formula, symmetry, system, method, mean distance to the nearest neighbour [Å], mean distance from the Au site to its 6 nearest neighbours [Å]
Ca4Au, Pm-3m, on the lattice of Ca4Ni, r²SCAN, 3.021, 2.789